Simulation summary

1. Ru<sub>4</sub>Al<sub>3</sub>B<sub>2</sub> (space group P4/mmm, No. 123): r2SCAN meta-GGA lattice constant a 8.486 Å, lattice constant c 2.925 Å